First-principles data

Ca2TaPt3Ge4 (space group C222), Al substituting for Ge (site 3 of 3), 1 in 12 by DFT (PBEsol) → DOS within ~0.4 eV of EF 0.451 states/eV per atom
orthorhombic YFeAl4 (space group Pmma, #51) by r2SCAN meta-GGA → DOS within ~0.4 eV of EF 0.475 states/eV per atom